Simulation summary

Al$_{2}$O$_{3}$/GaN(0001) interface, Ga atom (bonded to 3 N at 1.93 to 1.97 Å; 1.9 Å from the defect's centre; 1.7 Å into the GaN from the interface at the N face (000-1) of GaN) at an N vacancy (charge +1; 0.9 Å into the GaN from the interface at the N face (000-1) of GaN) in a stack by r2SCAN ΔSCF on HSE06 geometries (remark: atoms' shifts narrowly missed their lab check; one small model of the interface; the glass has partly ordered) -> Ga 2p core-level shift relative to the same atom in the defect-free structure 0.42 eV
non-crystalline Ga-Zn oxide of metal composition Ga:Zn = 2:1, Ga atom (with a share of the trapped electrons; neighbours O at 1.83, 1.97 and 2.00 Å; nearest metal Ga at 2.46 Å; 2.41 Å from the defect) at interstitial H (charge -1; as a hydroxyl; nearest metals Zn at 2.4 Å, Ga at 2.4 Å, Ga at 2.4 Å, Zn at 2.5 Å and Ga at 2.6 Å) by HSE06 ΔSCF on r2SCAN geometries (remark: not checked against measurements; a learned potential made the glass; metals trap two of the electrons; includes a lasting rearrangement of the glass; without the cell's charged background, about 0.2 eV higher per unit of positive charge) -> XPS chemical shift ΔE$_{b}$ of the Ga 2p level relative to its mean in the defect-free film -0.43 eV
zinc-blende gallium arsenide in F-43m, nearest-neighbor Be$_{Ga}$–Vac$_{As}$ pair, charge +2, atom: Ga with 3 As at 2.39 to 2.40 Å, 3.0 Å from the defect by r2SCAN ΔSCF (remark: such values missed their lab check, which had only other elements; one k-point can split like atoms by about 0.3 eV) -> ΔE$_{B}$(Ga 2p) relative to the perfect crystal 0.92 eV, Ga 2p BE shift due to initial-state effects, relative to the perfect lattice 1.02 eV, ΔE$_{B}$(Ga 2p) due to final-state effects (vs. the pristine host) -0.10 eV
a-InGaZnO (In:Ga:Zn = 1:2:1), Ga atom (neighbours O at 1.86, 1.89, 1.98 and 2.07 Å; H at 1.65 Å; nearest metal Zn at 3.01 Å; 1.65 Å from the defect) at an O vacancy with one H 3.3 Å away (charge -1; as H on metal; the missing O was bonded to 2 Ga and 1 Zn; the metals nearest to the vacant site are In at 1.5 Å, Ga at 1.8 Å, Zn at 2.1 Å, In at 3.2 Å and Ga at 3.3 Å) by r2SCAN ΔSCF (remark: not checked against measurements; a learned potential made the glass; metals trap two of the electrons, and in HSE06 such forms are almost never as stable as charge +1; without the cell's charged background, about 0.2 eV higher per unit of positive charge) -> XPS chemical shift ΔE$_{b}$ of the Ga 2p level relative to its mean in the defect-free film -0.20 eV